DFT results

F3Rb2Tl (space group C2/m)
functional: r2SCAN
DOS effective mass m_d* of the conduction band: 0.95 m_0
effective DOS N_c (T = 300 K): 2.3e+19 cm⁻³
energy offset of the second conduction band from the first: 0.53 eV
hole mass: 4.2 m_0
density-of-states mass m_d* for holes: 6.2 m_0
valence band effective density of states N_v at room temperature: 3.8e+20 cm⁻³

C16H13ClOS (space group Cc)
functional: r2SCAN+rVV10
DOS effective mass m_d* of the conduction band: 4.3 m_0
effective DOS N_c (T = 300 K): 2.3e+20 cm⁻³
energy offset of the second conduction band from the first: 0.30 eV
hole mass: 5.8 m_0
density-of-states mass m_d* for holes: 5.2 m_0
valence band effective density of states N_v at room temperature: 3e+20 cm⁻³

βII-Li3O4V
functional: r2SCAN
DOS effective mass m_d* of the conduction band: 25 m_0
effective DOS N_c (T = 300 K): 3.2e+21 cm⁻³
energy offset of the second conduction band from the first: 0.00 eV
hole mass: 5.1 m_0
density-of-states mass m_d* for holes: 6.4 m_0
valence band effective density of states N_v at room temperature: 4.1e+20 cm⁻³

O12Se2TlV3 (space group P63)
functional: r2SCAN+rVV10
DOS effective mass m_d* of the conduction band: 16 m_0
effective DOS N_c (T = 300 K): 1.7e+21 cm⁻³
energy offset of the second conduction band from the first: 0.00 eV
hole mass: 3.8 m_0
density-of-states mass m_d* for holes: 12 m_0
valence band effective density of states N_v at room temperature: 1e+21 cm⁻³